gaseous GeBr3⁺, singlet, cation of: tribromogermyl radical
functional: ωB97X-D3(BJ)
E_ZPE: 0.088 eV

gaseous AlI2⁻, singlet, anion of: aluminium diiodide
functional: ωB97X-D3(BJ)
E_ZPE: 0.036 eV

gaseous AsOBr, name: bromooxoarsenic
functional: ωB97X-D3(BJ)
E_ZPE: 0.100 eV

gaseous AlMe(NiPr2)⁻, singlet, anion of: (diisopropylamido)(methyl)aluminium
functional: ωB97X-D3(BJ)
E_ZPE: 6.252 eV

gaseous Si(vinyl)Cl3, name: trichloro(vinyl)silane
functional: ωB97X-D3(BJ)
E_ZPE: 1.333 eV

gaseous InCl2(OH2)⁺, singlet, cation of: aquadichloroindium
functional: ωB97X-D3(BJ)
E_ZPE: 0.740 eV
lowest normal-mode frequency (harmonic): 93 cm^-1
highest harmonic frequency: 3860 cm^-1

gaseous BHMe⁺, singlet, cation of: hydrido(methyl)boron
functional: ωB97X-D3(BJ)
E_ZPE: 1.239 eV
lowest normal-mode frequency (harmonic): 486 cm^-1
highest harmonic frequency: 3078 cm^-1

gaseous NiI2⁻, doublet, anion of: nickel diiodide
functional: ωB97X-D3(BJ)
E_ZPE: 0.036 eV

gaseous ZnMe(SiH3)⁺, doublet, cation of: methyl(silyl)zinc
functional: ωB97X-D3(BJ)
E_ZPE: 1.595 eV

gaseous Mo(EtCp)⁻, septet, anion of: (ethylcyclopentadienyl)molybdenum
functional: ωB97X-D3(BJ)
E_ZPE: 3.769 eV

gaseous Ir(acac)(C2H4), name: (acetylacetonato)(ethylene)iridium
functional: ωB97X-D3(BJ)
E_ZPE: 4.589 eV

gaseous TiH3(SH), name: trihydrido(sulfanyl)titanium
functional: ωB97X-D3(BJ)
E_ZPE: 0.713 eV
lowest normal-mode frequency (harmonic): 118 cm^-1
highest harmonic frequency: 2667 cm^-1

gaseous MoHF3⁻, quartet, anion of: trifluorohydridomolybdenum
functional: ωB97X-D3(BJ)
E_ZPE: 0.286 eV
lowest normal-mode frequency (harmonic): 79 cm^-1
highest harmonic frequency: 1773 cm^-1

gaseous BF2(NH3)⁻, singlet, in loosely held pieces, anion of: amminedifluoroboron
functional: ωB97X-D3(BJ)
E_ZPE: 1.141 eV
lowest normal-mode frequency (harmonic): 49 cm^-1
highest harmonic frequency: 3586 cm^-1

gaseous SH(OiPr)⁺, doublet, cation of: hydrido(isopropoxo)sulfur
functional: ωB97X-D3(BJ)
remark: the ion is at best metastable
E_ZPE: 2.941 eV

gaseous CdO⁻, doublet, anion of: cadmium monoxide
functional: ωB97X-D3(BJ)
E_ZPE: 0.023 eV
harmonic vibrational frequency: 377 cm^-1